tetragonal LuNaSSe in I41md, +1.5% uniaxial deformation along [110] by DFT-PBE → me* 0.38 m0